DFT results

Calculations on Hf2MoC3 (space group C2/m) with HISS yield an average volume per atom of 11 Å³/atom.
Calculations on ordered Mg₀.₅Cd₀.₅Ge₂ (space group P2/m) with MACE-MPA-0 (machine-learned potential) yield an average volume per atom of 22 Å³/atom.
Calculations on SnSi3 (space group P-4m2) (at 0.5 GPa) with GFN1-xTB (tight binding) yield an average volume per atom of 24 Å³/atom.
With HSE06, we obtain for Au₂BaGaGe (space group I4̄m2) ((110) plane strained biaxially by -0.75%) an average volume per atom of 23 Å³/atom.